r2SCAN+rVV10 run on Li4Zn2GaSbS8 (C2) finished: net magnetic moment = 0.00 μB per atom
r2SCAN+rVV10 run on tetragonal ZrSb2 (zirconium diantimonide) (No. 129) finished: net magnetic moment = 0.00 μB per atom
r²SCAN run on rhombohedral In16O56Sn15Te (No. 166) finished: net magnetic moment = 0.00 μB per atom
HSE run on orthorhombic BIn3O6 (No. 62) finished: net magnetic moment = 0.00 μB per atom